When indium substituting for hafnium near the interface of amorphous HfO2 on amorphous InGa3Zn2O8 (z = 0.6 Å into a-HfO2 (z = 0 at interface 2), bonding neighbors: 6 O) is calculated with HSE06 (remark: one site in one model; a metastable level; this method missed its lab check), the transition level above valence band of amorphous InGa3Zn2O8 (0/-1) is 0.95 eV, the transition level below conduction band of amorphous InGa3Zn2O8 (0/-1) is 1.91 eV, the transition level above valence band of amorphous HfO2 (0/-1) is 0.88 eV and the transition level below conduction band of amorphous HfO2 (0/-1) is 4.67 eV.

We ran HSE06 on nitrogen substituting for oxygen near the interface of amorphous Al2O3 on amorphous InGa3Zn2O8 (at a depth of 1.1 Å in amorphous InGa3Zn2O8 from interface 1, with 2 Ga and 1 In nearest neighbors) (remark: one site in one model; a metastable level; this method missed its lab check) and found that its transition level above valence band of amorphous InGa3Zn2O8 (0/-1) is 1.60 eV, its transition level below conduction band of amorphous InGa3Zn2O8 (0/-1) is 1.26 eV, its transition level above valence band of amorphous Al2O3 (0/-1) is 1.35 eV and its transition level below conduction band of amorphous Al2O3 (0/-1) is 4.09 eV.